{"compound": "TlPa2Cl8 (thallium protactinium chloride)", "space_group": "P-1", "method": "r2SCAN+rVV10", "magnetic moment at the Pa site [Bohr magnetons]": 1.33}
{"compound": "Sc3Ge5 (scandium germanide)", "space_group": "Fdd2", "method": "r²SCAN", "optical absorption per unit volume of a small spherical particle in water between 400 and 700 nm [μm²/μm³]": 12, "optical absorption per unit volume of a small spherical particle in water between 700 and 1350 nm [μm²/μm³]": 4.3}
{"compound": "Sr2Rh7P6 (strontium rhodium phosphide)", "space_group": "P-421m", "method": "r²SCAN", "color coordinate L*": 77, "CIELAB a*": -2, "b*": 2, "chroma C*": 3}
{"compound": "Au5GeBi", "space_group": "P4/mmm", "method": "r²SCAN", "bare plasma frequency ω_pl [eV]": 5.42, "√⟨v_F²⟩ [×10⁵ m/s]": 7.34, "ρ_0λ product [×10⁻¹⁶ Ω m²]": 13.2, "lowest Drude plasma frequency [eV]": 4.81, "max. plasma freq. [eV]": 5.70, "resistivity × MFP along the best axis [×10⁻¹⁶ Ω m²]": 12.0}